{"compound": "methyl-functionalized amorphous SiO2 (model of SiOCH) with 2.8 Si-CH3/nm² and 1.4 OH/nm²", "system": "benzaldehyde adsorbed, 1.45 nm² supercell, gas pressure 10 Pa", "method": "transition-state theory on r2SCAN+rVV10", "remark": "not checked against measurements; a lower, reacted state exists; one patch of a glass that a learned potential made; the slab may have a lower form", "log10(θ) at adsorption-desorption equilibrium for the intact molecule, 250 °C, reactions ignored": -6.2}
{"compound": "clean Ru(0001)", "system": "tetrakis(dimethylamido)hafnium adsorbed on a full inhibitor layer of diethyl sulfide (bound by Et2S → C2H5S* + C2H5*; 2.5 per nm²), less one molecule per cell,, 1.57 nm² supercell, gas pressure 10 Pa", "method": "transition-state theory on optB88-vdW//r2SCAN+rVV10", "remark": "not checked against measurements; with estimated vibrations", "log10(θ) at adsorption-desorption equilibrium for the intact molecule, 250 °C, reactions ignored": -3.0}
{"compound": "clean W(110)", "system": "MoOF4 adsorbed on a full inhibitor layer of butanethiol (bound by BuSH → C4H9* + S* + ½ H2; 2.7 per nm²), less one molecule per cell,, 1.48 nm² supercell, gas pressure 10 Pa", "method": "transition-state theory on r2SCAN+rVV10", "remark": "not checked against measurements; with estimated vibrations", "log10(θ) at adsorption-desorption equilibrium for the intact molecule, 400 °C, reactions ignored": 0.0}
{"compound": "amorphous Al2O3 with 7.2 OH per 100 Å² of surface", "system": "H2O adsorbed on a full inhibitor layer of acetic acid (bound by AcOH + OH* → C2H3O2* + H2O; 5.4 per nm²), 1.11 nm² supercell, gas pressure 10 Pa", "method": "transition-state theory on rev-vdW-DF2//r2SCAN+rVV10", "remark": "r2SCAN+rVV10 missed its lab check on layers' densities and losses; one patch of a glass that a learned potential made; the slab has a lower form", "log10(θ) at adsorption-desorption equilibrium for the intact molecule, 250 °C, reactions ignored": -4.7}
{"compound": "β-Si3N4(0001) with 6.0 OH and 6.0 NH per nm²", "system": "dicarbonyl(cyclopentadienyl)(ethyl)ruthenium adsorbed, 1.50 nm² cell, gas at 10 Pa", "method": "transition-state theory on rev-vdW-DF2//r2SCAN+rVV10", "remark": "not checked against measurements; the slab has a lower form", "log10(θ) at adsorption-desorption equilibrium for the intact molecule, 250 °C, reactions ignored": -9.0}
{"compound": "pristine (100) surface of TiN", "system": "tricarbonyl(trimethylenemethane)ruthenium adsorbed on a full inhibitor layer of butanethiol (bound by BuSH → C4H9S* + ½ H2; 5.6 per nm²), 1.78 nm² supercell, gas pressure 10 Pa", "method": "transition-state theory on rev-vdW-DF2//r2SCAN+rVV10", "remark": "not checked against measurements; its electronic state is in doubt; the reference layer relaxed to a lower form; with estimated vibrations", "log10(θ) at adsorption-desorption equilibrium for the intact molecule, 250 °C, reactions ignored": -12.1}
{"compound": "monoclinic ZrO2(-111), hydroxylated (4.5 bridging OH per nm²)", "system": "tricarbonyl(trimethylenemethane)ruthenium adsorbed on a full inhibitor layer of (dimethylamino)trimethylsilane (bound by SiMe3(NMe2) + H* → SiC3H9* + C2H7N; 3.0 per nm²), less one molecule per cell,, 1.33 nm² supercell, gas pressure 10 Pa", "method": "transition-state theory on ωB97M-V//r2SCAN+rVV10", "remark": "not checked against measurements; with estimated vibrations", "log10(θ) at adsorption-desorption equilibrium for the intact molecule, 250 °C, reactions ignored": -5.2}